Cr2AuS4 (space group Fd-3m) by DFT-r2SCAN → nearest neighbours (Cr–S) 2.40 Å, nearest neighbours (Au–S) 2.42 Å
TiGeSe3 (space group P-1) by r2SCAN+rVV10 → nearest neighbours (Ge–Ge) 2.36 Å, nearest neighbours (Ge–Se) 2.36 Å, nearest neighbours (Ti–Se) 2.59 Å
C6H6BrNO (space group P2_1/c) by r2SCAN+rVV10 → nearest neighbours (C–H) 1.08 Å, nearest neighbours (O–N) 1.29 Å, nearest neighbours (C–N) 1.36 Å, nearest neighbours (C–C) 1.38 Å, nearest neighbours (C–Br) 1.90 Å
Mn2AlCr3Se8 (space group R-3m) by DFT-r2SCAN → nearest neighbours (Mn–Se) 2.51 Å, nearest neighbours (Al–Se) 2.55 Å, nearest neighbours (Cr–Se) 2.56 Å
GaZnCa (space group C2/m) by DFT-r2SCAN → nearest neighbours (Zn–Ga) 2.59 Å, nearest neighbours (Ca–Zn) 3.07 Å
TaPtZnO6 (space group P4_2nm) by DFT-r2SCAN → nearest neighbours (Pt–O) 1.95 Å, nearest neighbours (Ta–O) 1.97 Å, nearest neighbours (Zn–O) 2.05 Å
YGdAsI2 (space group P3m1) by r2SCAN+rVV10 → nearest neighbours (Y–As) 2.85 Å, nearest neighbours (Gd–As) 2.88 Å, nearest neighbours (Y–I) 3.13 Å, nearest neighbours (Gd–I) 3.15 Å
CoYCsBr6 (space group C2) by r2SCAN+U+rVV10 → nearest neighbours (Co–Br) 2.62 Å, nearest neighbours (Y–Br) 2.79 Å, nearest neighbours (Cs–Br) 3.56 Å